crystal  symmetry  system  theory  remark  result
AgTe$_2$Y  P$\bar{4}$2$_1$m  at 300 K  r2SCAN+rVV10  -  κ$_L$,a 1.1 W m-1 K-1; lattice thermal conductivity along the b axis 1.1 W m-1 K-1; c-axis lattice thermal conductivity 1.1 W m-1 K-1
Na2UF8  I4/mmm  -  DFT (r2SCAN)  has imaginary modes  maximum phonon frequency 576 cm-1